DFT results

formula, symmetry, theory, remark, bulk modulus divided by modulus of rigidity, longitudinal wave velocity [km/s], transverse speed of sound [km/s], mean sound speed [km/s], θD [K], minimum phonon thermal conductivity [W/(m·K)]
tetragonal La₂Co₃RuSi₄, P4̄m2, r2SCAN, "metallic, and in good metals electrons carry most of the heat", 1.51, 5.73, 3.40, 3.76, 439, 1.1
orthorhombic YNi₅Al₇, Imm2, r2SCAN, "metallic, and in good metals electrons carry most of the heat", 1.53, 7.06, 4.18, 4.63, 575, 1.5